{"compound": "trigonal AsPSe3", "space_group": "P3, no. 143", "system": "gap: HSE06, wavelength: 589, thickness: 50", "method": "r2SCAN", "calculated E_P at the smallest direct gap [eV]": 0.37}
{"compound": "triclinic PtSc6Cl10", "space_group": "P-1, no. 2", "system": "gap: G0W0, wavelength: 589, thickness: 30", "method": "r2SCAN+rVV10", "calculated E_P at the smallest direct gap [eV]": 0.29}